Compound  Symmetry  Case  Functional  Remark  Result
C8H7BrO2  P-1, no. 2  biaxially strained by +2% in the (001) plane  rVV10  -  energy relative to the unstrained structure 0.356 meV/atom; average in-plane stress (σ_xx + σ_yy)/2 (tensile > 0) 0.330 GPa
ZrPtSi  Pnma, no. 62  +1% [001] uniaxial strain  r²SCAN+SOC  -  energy relative to the unstrained structure 1.479 meV/atom; uniaxial tensile stress (negative in compression) 2.844 GPa
Fe5CoNi  R3m, no. 160  biaxially strained by +4.5% in the (10-10) plane  MACE-MPA-0 (machine-learned potential)  doubtful: the cells may differ in a second way, such as a distortion that only some of them made, so their differences needn't come from the stated change  energy relative to the unstrained structure -42.60 meV/atom; average in-plane stress (σ_xx + σ_yy)/2 (tensile > 0) -1.935 GPa
CoNi4Ag3  P4mm, no. 99  biaxially strained by +3% in the (100) plane  EAM (force field)  -  energy relative to the unstrained structure 7.243 meV/atom; average in-plane stress (σ_xx + σ_yy)/2 (tensile > 0) 2.579 GPa